Simulation summary

At the ωB97X-D3(BJ) level, the gas-phase oxidative addition Ru(cod)(CO)2 + HCl → RuH(cod)Cl(CO)2 (cod: 1,5-cyclooctadiene) shows a Hirshfeld charge on the Ru in the product of 0.30 e.